{"formula": "non-crystalline In–Ga–Zn oxide with [In]:[Ga]:[Zn] = 5:1:3", "case": "O atom (bonded to 1 In, 1 Ga and 2 Zn; 3.08 Å from the defect) at an O vacancy holding one H (charge -1; as H on metal; the missing O was bonded to 1 Ga and 2 Zn; nearest metals Zn at 2.0 Å, Zn at 2.0 Å, Ga at 2.1 Å, In at 2.6 Å and Ga at 3.3 Å)", "xc": "HSE06 on r2SCAN geometries", "remark": "such values missed their lab check; a learned potential made the glass; metals trap two of the electrons, and in HSE06 such forms are almost never as stable as charge +1", "quadrupole coupling C_Q of ¹⁷O [MHz]": -4.66}
{"formula": "amorphous phase of InGaZnO4 (3 K/ps quench)", "case": "O atom (bonded to 2 In and 1 Ga; 3.12 Å from the defect) at an O vacancy holding one H (charge -1; as H on metal; the missing O was bonded to 1 Ga and 2 Zn; nearest metals Ga at 1.8 Å, Zn at 2.0 Å, Zn at 2.7 Å, Ga at 3.0 Å and Ga at 3.3 Å)", "xc": "HSE06 on r2SCAN geometries", "remark": "such values missed their lab check; a learned potential made the glass; metals trap two of the electrons, and in HSE06 such forms are almost never as stable as charge +1; includes a lasting rearrangement of the glass", "quadrupole coupling C_Q of ¹⁷O [MHz]": 4.73}
{"formula": "amorphous In-Zn oxide (In:Zn = 2:1)", "case": "O atom (neighbours In at 2.14 Å (which has 6 O), In at 2.15 Å (4 O), In at 2.22 Å (6 O); 2.65 Å from the defect) at interstitial H (charge -1; as H on metal; nearest metals Zn at 1.7 Å, In at 1.8 Å, Zn at 3.0 Å, In at 3.2 Å and In at 3.3 Å)", "xc": "LAK on r2SCAN geometries", "remark": "such values missed their lab check; a learned potential made the glass; usually not the lowest form at this charge", "quadrupole coupling C_Q of ¹⁷O [MHz]": 3.79, "field-gradient asymmetry η": 0.07}
{"formula": "non-crystalline In–Ga–Zn oxide with [In]:[Ga]:[Zn] = 5:1:6", "case": "O atom (bonded to 1 In, 1 Ga and 1 Zn at 1.79 to 2.11 Å), sample 2, generated by quenching, no defect introduced", "xc": "HSE06 on r2SCAN geometries", "remark": "such values missed their lab check; a learned potential made the glass", "quadrupole coupling C_Q of ¹⁷O [MHz]": 3.34}
{"formula": "non-crystalline In–Ga–Zn oxide with [In]:[Ga]:[Zn] = 2:1:1", "case": "O atom (bonded to 3 In and 1 Ga; 3.10 Å from the defect) at an O vacancy holding two H (charge +2; as one H on metal and a hydroxyl; the missing O was bonded to 3 In; nearest metals In at 1.9 Å, In at 2.1 Å, In at 2.3 Å, In at 3.1 Å and Ga at 3.3 Å)", "xc": "LAK on r2SCAN geometries", "remark": "such values missed their lab check; a learned potential made the glass", "quadrupole coupling C_Q of ¹⁷O [MHz]": -1.42}
{"formula": "non-crystalline In2O3", "case": "O atom (bonded to 4 In; 3.98 Å from the defect) at an O vacancy (charge +2; the missing O was bonded to 4 In; nearest metals In at 2.2 Å, In at 2.4 Å, In at 2.4 Å, In at 2.7 Å and In at 4.0 Å)", "xc": "LAK on r2SCAN geometries", "remark": "such values missed their lab check; a learned potential made the glass; the sign means little, as η is near 1", "quadrupole coupling C_Q of ¹⁷O [MHz]": 0.69}
{"formula": "amorphous Ga-Zn oxide (Ga:Zn = 1:5)", "case": "O atom (bonded to 1 Ga and 2 Zn; 2.34 Å from the defect) at an O vacancy holding two H (charge +2; as one H on metal and a hydroxyl; the missing O was bonded to 2 Ga and 1 Zn; nearest metals Ga at 1.4 Å, Zn at 1.9 Å, Ga at 2.3 Å, Zn at 3.6 Å and Zn at 3.6 Å)", "xc": "r2SCAN meta-GGA", "remark": "such values missed their lab check; a learned potential made the glass; includes a lasting rearrangement of the glass", "quadrupole coupling C_Q of ¹⁷O [MHz]": -4.11, "field-gradient asymmetry η": 0.61}
{"formula": "non-crystalline In–Ga–Zn oxide with [In]:[Ga]:[Zn] = 3:1:2", "case": "O atom (bonded to 4 In at 2.15 to 2.25 Å), sample 1, generated by quenching, no defect introduced", "xc": "r2SCAN meta-GGA", "remark": "such values missed their lab check; a learned potential made the glass", "quadrupole coupling C_Q of ¹⁷O [MHz]": -2.87, "field-gradient asymmetry η": 0.61}
{"formula": "amorphous indium gallium oxide with an atomic In:Ga ratio of 1:2", "case": "O atom (bonded to 2 In and 2 Ga at 2.02 to 2.33 Å), sample 1, generated by quenching, no defect introduced", "xc": "LAK on r2SCAN geometries", "remark": "such values missed their lab check; a learned potential made the glass; the sign means little, as η is near 1", "quadrupole coupling C_Q of ¹⁷O [MHz]": 2.46}
{"formula": "amorphous indium gallium oxide with an atomic In:Ga ratio of 1:5", "case": "O atom (bonded to 3 Ga; 2.60 Å from the defect) at an O vacancy holding two H (charge +2; as one H on metal and a hydroxyl; the missing O was bonded to 3 Ga; nearest metals Ga at 2.0 Å, Ga at 2.2 Å, Ga at 2.6 Å, Ga at 3.2 Å and Ga at 3.4 Å)", "xc": "r2SCAN meta-GGA", "remark": "such values missed their lab check; a learned potential made the glass", "quadrupole coupling C_Q of ¹⁷O [MHz]": 5.59, "field-gradient asymmetry η": 0.69}
{"formula": "amorphous In-Zn oxide (In:Zn = 1:1)", "case": "O atom (bonded to 2 In and 3 Zn at 1.93 to 2.55 Å), defect-free, quenched sample 4", "xc": "r2SCAN meta-GGA", "remark": "such values missed their lab check; a learned potential made the glass", "quadrupole coupling C_Q of ¹⁷O [MHz]": -2.67, "field-gradient asymmetry η": 0.26}
{"formula": "non-crystalline In–Ga–Zn oxide with [In]:[Ga]:[Zn] = 10:1:1", "case": "O atom (bonded to 4 In at 2.12 to 2.34 Å), sample 4, generated by quenching, no defect introduced", "xc": "HSE06 on r2SCAN geometries", "remark": "such values missed their lab check; a learned potential made the glass", "quadrupole coupling C_Q of ¹⁷O [MHz]": 2.45}
{"formula": "non-crystalline In–Ga–Zn oxide with [In]:[Ga]:[Zn] = 1:1:4", "case": "O atom (bonded to 2 In and 2 Zn; 1.88 Å from the defect) at interstitial H (charge +1; as a hydroxyl; nearest metals Zn at 2.4 Å, Ga at 2.5 Å, Zn at 2.7 Å, Zn at 2.7 Å and Zn at 2.7 Å)", "xc": "r2SCAN meta-GGA", "remark": "such values missed their lab check; a learned potential made the glass; includes a lasting rearrangement of the glass", "quadrupole coupling C_Q of ¹⁷O [MHz]": 3.11, "field-gradient asymmetry η": 0.24}
{"formula": "amorphous indium gallium oxide with an atomic In:Ga ratio of 1:1", "case": "O atom (bonded to 1 In and 2 Ga; 3.14 Å from the defect) at an O vacancy (charge +2; the missing O was bonded to 2 In and 1 Ga; nearest metals In at 2.1 Å, In at 2.7 Å, Ga at 3.0 Å, Ga at 3.1 Å and Ga at 3.2 Å)", "xc": "HSE06 on r2SCAN geometries", "remark": "such values missed their lab check; a learned potential made the glass; includes a lasting rearrangement of the glass", "quadrupole coupling C_Q of ¹⁷O [MHz]": -5.19}
{"formula": "amorphous indium zinc oxide with an atomic In:Zn ratio of 1:3", "case": "O atom (bonded to 1 In and 3 Zn at 1.95 to 2.11 Å), sample 4, generated by quenching, no defect introduced", "xc": "r2SCAN meta-GGA", "remark": "such values missed their lab check; a learned potential made the glass", "quadrupole coupling C_Q of ¹⁷O [MHz]": -1.75, "field-gradient asymmetry η": 0.56}
{"formula": "amorphous indium zinc oxide with an atomic In:Zn ratio of 5:1", "case": "O atom (bonded to 4 In at 2.15 to 2.26 Å), sample 2, generated by quenching, no defect introduced", "xc": "LAK on r2SCAN geometries", "remark": "such values missed their lab check; a learned potential made the glass; the sign means little, as η is near 1", "quadrupole coupling C_Q of ¹⁷O [MHz]": -1.67}
{"formula": "amorphous indium gallium oxide with an atomic In:Ga ratio of 2:1", "case": "O atom (bonded to 4 In at 2.07 to 2.34 Å), sample 2, generated by quenching, no defect introduced", "xc": "LAK on r2SCAN geometries", "remark": "such values missed their lab check; a learned potential made the glass", "quadrupole coupling C_Q of ¹⁷O [MHz]": 2.39}
{"formula": "non-crystalline In–Ga–Zn oxide with [In]:[Ga]:[Zn] = 4:1:1", "case": "O atom (bonded to 4 In; 3.75 Å from the defect) at interstitial H (charge +1; as a hydroxyl; nearest metals In at 2.7 Å, In at 2.8 Å, In at 2.9 Å, In at 3.0 Å and In at 3.1 Å)", "xc": "LAK on r2SCAN geometries", "remark": "such values missed their lab check; a learned potential made the glass; includes a lasting rearrangement of the glass", "quadrupole coupling C_Q of ¹⁷O [MHz]": -2.03}
{"formula": "non-crystalline In–Ga–Zn oxide with [In]:[Ga]:[Zn] = 2:1:3", "case": "O atom (bonded to 2 In and 1 Zn; to 2 In and 2 Zn without the defect; 1.34 Å from the defect) at interstitial H (charge -1; as a hydroxyl; nearest metals Zn at 2.3 Å, Zn at 2.4 Å, Zn at 2.5 Å, In at 2.5 Å and Zn at 2.7 Å)", "xc": "HSE06 on r2SCAN geometries", "remark": "such values missed their lab check; a learned potential made the glass; it may ionize in a larger cell; metals trap two of the electrons, and in HSE06 such forms are almost never as stable as charge +1; includes a lasting rearrangement of the glass", "quadrupole coupling C_Q of ¹⁷O [MHz]": 3.86}
{"formula": "non-crystalline In–Ga–Zn oxide with [In]:[Ga]:[Zn] = 2:2:1", "case": "O atom (bonded to 3 In; 3.07 Å from the defect) at interstitial H (charge -1; as a hydroxyl; nearest metals Ga at 2.7 Å, Zn at 2.7 Å, In at 2.9 Å, In at 2.9 Å and In at 3.1 Å)", "xc": "HSE06 on r2SCAN geometries", "remark": "such values missed their lab check; a learned potential made the glass; metals trap two of the electrons, and in HSE06 such forms are almost never as stable as charge +1", "quadrupole coupling C_Q of ¹⁷O [MHz]": 4.18}
{"formula": "amorphous gallium zinc oxide with an atomic Ga:Zn ratio of 1:1", "case": "O atom (bonded to 1 Ga and 3 Zn at 1.85 to 2.43 Å), sample 1, generated by quenching, no defect introduced", "xc": "r2SCAN meta-GGA", "remark": "such values missed their lab check; a learned potential made the glass", "quadrupole coupling C_Q of ¹⁷O [MHz]": 4.02, "field-gradient asymmetry η": 0.60}
{"formula": "amorphous In-Ga-Zn oxide (In:Ga:Zn = 1:1:2)", "case": "O atom (bonded to 3 In and 1 Zn at 1.88 to 2.48 Å), defect-free, quenched sample 2", "xc": "r2SCAN meta-GGA", "remark": "such values missed their lab check; a learned potential made the glass", "quadrupole coupling C_Q of ¹⁷O [MHz]": 3.91, "field-gradient asymmetry η": 0.47}
{"formula": "non-crystalline In–Ga–Zn oxide with [In]:[Ga]:[Zn] = 4:2:3", "case": "O atom (of a hydroxyl; neighbours Zn at 2.01 Å (which has 4 O), Zn at 2.05 Å (5 O), In at 2.25 Å (4 O); H at 0.978 Å; 0.98 Å from the defect) at interstitial H (charge -1; as a hydroxyl; nearest metals Zn at 2.3 Å, Ga at 2.5 Å, Zn at 2.6 Å, In at 2.8 Å and Zn at 2.9 Å)", "xc": "LAK on r2SCAN geometries", "remark": "such values missed their lab check; a learned potential made the glass; it may ionize in a larger cell; metals trap two of the electrons, and in HSE06 such forms are almost never as stable as charge +1; includes a lasting rearrangement of the glass", "quadrupole coupling C_Q of ¹⁷O [MHz]": -5.44, "field-gradient asymmetry η": 0.26}
{"formula": "non-crystalline In–Ga–Zn oxide with [In]:[Ga]:[Zn] = 1:3:6", "case": "O atom (bonded to 1 In and 3 Zn; 2.94 Å from the defect) at an O vacancy holding one H (charge -1; as H on metal; the missing O was bonded to 1 Ga and 3 Zn; nearest metals Zn at 1.4 Å, Zn at 1.4 Å, Zn at 1.6 Å, Zn at 3.4 Å and Zn at 3.4 Å)", "xc": "r2SCAN meta-GGA", "remark": "such values missed their lab check; a learned potential made the glass; metals trap two of the electrons, and in HSE06 such forms are almost never as stable as charge +1", "quadrupole coupling C_Q of ¹⁷O [MHz]": -1.76, "field-gradient asymmetry η": 0.79}
{"formula": "non-crystalline In–Ga–Zn oxide with [In]:[Ga]:[Zn] = 3:1:1", "case": "O atom (bonded to 1 In, 1 Ga and 2 Zn at 1.93 to 2.20 Å), sample 2, generated by quenching, no defect introduced", "xc": "r2SCAN with semicore states", "remark": "such values missed their lab check; a learned potential made the glass", "quadrupole coupling C_Q of ¹⁷O [MHz]": -1.20}
{"formula": "non-crystalline In–Ga–Zn oxide with [In]:[Ga]:[Zn] = 1:4:1", "case": "O atom (bonded to 3 Ga; 2.76 Å from the defect) at interstitial H (charge -1; as H on metal; nearest metals Ga at 1.6 Å, Ga at 2.5 Å, In at 2.7 Å, Ga at 2.9 Å and Ga at 3.4 Å)", "xc": "r2SCAN meta-GGA", "remark": "such values missed their lab check; a learned potential made the glass; usually not the lowest form at this charge", "quadrupole coupling C_Q of ¹⁷O [MHz]": 4.86, "field-gradient asymmetry η": 0.38}
{"formula": "amorphous gallium zinc oxide with an atomic Ga:Zn ratio of 5:1", "case": "O atom (bonded to 3 Ga; 3.16 Å from the defect) at interstitial H (charge -1; as H on metal; nearest metals Ga at 1.7 Å, Ga at 2.0 Å, Ga at 2.5 Å, Zn at 2.9 Å and Ga at 3.1 Å)", "xc": "HSE06 on r2SCAN geometries", "remark": "such values missed their lab check; a learned potential made the glass; usually not the lowest form at this charge", "quadrupole coupling C_Q of ¹⁷O [MHz]": 4.82}
{"formula": "amorphous In-Zn oxide (In:Zn = 1:5)", "case": "O atom (bonded to 4 Zn; 3.27 Å from the defect) at an O vacancy (charge 0; the missing O was bonded to 4 Zn; nearest metals Zn at 1.7 Å, Zn at 1.9 Å, Zn at 2.1 Å, Zn at 2.8 Å and Zn at 2.9 Å)", "xc": "HSE06 on r2SCAN geometries", "remark": "such values missed their lab check; a learned potential made the glass; it may ionize in a larger cell", "quadrupole coupling C_Q of ¹⁷O [MHz]": 1.84}
{"formula": "amorphous gallium zinc oxide with an atomic Ga:Zn ratio of 2:1", "case": "O atom (bonded to 2 Ga and 1 Zn; 3.94 Å from the defect) at an O vacancy holding one H (charge -1; as H on metal; the missing O was bonded to 3 Ga; nearest metals Ga at 1.4 Å, Ga at 1.6 Å, Ga at 2.2 Å, Ga at 3.4 Å and Zn at 3.4 Å)", "xc": "r2SCAN meta-GGA", "remark": "such values missed their lab check; a learned potential made the glass; metals trap two of the electrons, and in HSE06 such forms are almost never as stable as charge +1; the sign means little, as η is near 1", "quadrupole coupling C_Q of ¹⁷O [MHz]": 4.04, "field-gradient asymmetry η": 0.96}
{"formula": "amorphous indium gallium oxide with an atomic In:Ga ratio of 3:1", "case": "O atom (bonded to 4 In; 2.52 Å from the defect) at an O vacancy holding one H (charge -1; as H on metal; the missing O was bonded to 4 In; nearest metals Ga at 1.6 Å, In at 2.2 Å, In at 2.3 Å, In at 2.6 Å and In at 3.7 Å)", "xc": "r2SCAN meta-GGA", "remark": "such values missed their lab check; a learned potential made the glass; it may ionize in a larger cell; metals trap two of the electrons, and in HSE06 such forms are almost never as stable as charge +1", "quadrupole coupling C_Q of ¹⁷O [MHz]": 3.00, "field-gradient asymmetry η": 0.59}
{"formula": "non-crystalline Ga2O3", "case": "O atom (bonded to 3 Ga; 3.20 Å from the defect) at interstitial H (charge -1; as a hydroxyl; nearest metals Ga at 2.4 Å, Ga at 2.5 Å, Ga at 2.5 Å, Ga at 2.6 Å and Ga at 2.9 Å)", "xc": "HSE06 on r2SCAN geometries", "remark": "such values missed their lab check; a learned potential made the glass; metals trap two of the electrons, and in HSE06 such forms are almost never as stable as charge +1", "quadrupole coupling C_Q of ¹⁷O [MHz]": 7.11}
{"formula": "non-crystalline In–Ga–Zn oxide with [In]:[Ga]:[Zn] = 3:2:1", "case": "O atom (bonded to 2 Ga; 2.80 Å from the defect) at an O vacancy holding two H (charge 0; as two H on metals; the missing O was bonded to 2 In, 1 Ga and 1 Zn; nearest metals Zn at 1.9 Å, Ga at 2.1 Å, In at 2.5 Å, In at 3.1 Å and In at 3.6 Å)", "xc": "r2SCAN meta-GGA", "remark": "such values missed their lab check; a learned potential made the glass", "quadrupole coupling C_Q of ¹⁷O [MHz]": 4.69, "field-gradient asymmetry η": 0.55}